Simulation summary

hexagonal Ba1 Rh4 Sn6 (P-6m2, hexagonal) / DFT-r2SCAN / ⟨σ_abs⟩/V over the 700–1350 nm band for a small sphere in H₂O: 5.4 μm² per μm³ / ⟨σ_abs⟩/V over the 400–700 nm band for a small sphere in H₂O: 17.3 μm² per μm³
cubic Cu1 Rh1 Ru1 Zr1 (F-43m, cubic), wavelength: 633, thickness: 10 / DFT-r2SCAN / ⟨σ_abs⟩/V over the 700–1350 nm band for a small sphere in H₂O: 3.8 μm² per μm³ / ⟨ε_2^inter⟩ (λ = 800–2500 nm): 73.8
SrPt2Ge2 (P4/nmm) / DFT-r2SCAN / ⟨σ_abs⟩/V over the 700–1350 nm band for a small sphere in H₂O: 4.5 μm² per μm³ / ⟨σ_abs⟩/V over the 400–700 nm band for a small sphere in H₂O: 30.0 μm² per μm³
cubic Cu4 In1 Mg1 (F-43m, cubic) / DFT-r2SCAN / ⟨σ_abs⟩/V over the 700–1350 nm band for a small sphere in H₂O: 6.2 μm² per μm³ / ⟨σ_abs⟩/V over the 400–700 nm band for a small sphere in H₂O: 14.1 μm² per μm³
PtInGa (F-43m) / DFT-r2SCAN / ⟨σ_abs⟩/V over the 700–1350 nm band for a small sphere in H₂O: 1.9 μm² per μm³ / ⟨σ_abs⟩/V over the 400–700 nm band for a small sphere in H₂O: 27.8 μm² per μm³
tetragonal In1 Lu1 Sn2 (P4/mmm, tetragonal) / r²SCAN+rVV10 / ⟨σ_abs⟩/V over the 700–1350 nm band for a small sphere in H₂O: 2.5 μm² per μm³ / ⟨σ_abs⟩/V over the 400–700 nm band for a small sphere in H₂O: 11.4 μm² per μm³
YNiZn (P-62m) / DFT-r2SCAN / ⟨σ_abs⟩/V over the 700–1350 nm band for a small sphere in H₂O: 5.5 μm² per μm³ / ⟨σ_abs⟩/V over the 400–700 nm band for a small sphere in H₂O: 17.1 μm² per μm³
orthorhombic B1 C1 Y1 (Cmcm, orthorhombic) / r²SCAN+rVV10 / ⟨σ_abs⟩/V over the 700–1350 nm band for a small sphere in H₂O: 7.2 μm² per μm³ / ⟨σ_abs⟩/V over the 400–700 nm band for a small sphere in H₂O: 23.2 μm² per μm³
hexagonal Ba2 Ge3 Pd1 (P6/mmm, hexagonal) / DFT-r2SCAN / ⟨σ_abs⟩/V over the 700–1350 nm band for a small sphere in H₂O: 7.1 μm² per μm³ / ⟨σ_abs⟩/V over the 400–700 nm band for a small sphere in H₂O: 15.2 μm² per μm³
Pd5AgP (P4/mmm) / DFT-r2SCAN / ⟨σ_abs⟩/V over the 700–1350 nm band for a small sphere in H₂O: 5.0 μm² per μm³ / ⟨σ_abs⟩/V over the 400–700 nm band for a small sphere in H₂O: 17.6 μm² per μm³
trigonal Pd2 Se3 Te4 (P3m1, trigonal) / r²SCAN+rVV10 / ⟨σ_abs⟩/V over the 700–1350 nm band for a small sphere in H₂O: 3.0 μm² per μm³ / ⟨σ_abs⟩/V over the 400–700 nm band for a small sphere in H₂O: 11.8 μm² per μm³
tetragonal Au1 Ga4 Mg1 (I4/mcm, tetragonal), wavelength: 633, thickness: 10 / DFT-PBEsol / ⟨σ_abs⟩/V over the 700–1350 nm band for a small sphere in H₂O: 2.1 μm² per μm³ / ⟨ε_2^inter⟩ (λ = 800–2500 nm): 72.4
cubic Lu3 Pd4 Sc1 (Im-3m, cubic), wavelength: 633, thickness: 10 / DFT-PBEsol / ⟨σ_abs⟩/V over the 700–1350 nm band for a small sphere in H₂O: 6.4 μm² per μm³ / ⟨ε_2^inter⟩ (λ = 800–2500 nm): 9.0
cubic Mg1 Pd1 Sn1 Y1 (F-43m, cubic) / DFT-r2SCAN / ⟨σ_abs⟩/V over the 700–1350 nm band for a small sphere in H₂O: 6.4 μm² per μm³ / ⟨σ_abs⟩/V over the 400–700 nm band for a small sphere in H₂O: 17.7 μm² per μm³
tetragonal Ga5 Sc2 Sn1 (P4/mmm, tetragonal) / DFT-r2SCAN / ⟨σ_abs⟩/V over the 700–1350 nm band for a small sphere in H₂O: 3.6 μm² per μm³ / ⟨σ_abs⟩/V over the 400–700 nm band for a small sphere in H₂O: 11.4 μm² per μm³
orthorhombic Al1 Y1 (Cmcm, orthorhombic) / DFT-r2SCAN / ⟨σ_abs⟩/V over the 700–1350 nm band for a small sphere in H₂O: 7.2 μm² per μm³ / ⟨σ_abs⟩/V over the 400–700 nm band for a small sphere in H₂O: 22.6 μm² per μm³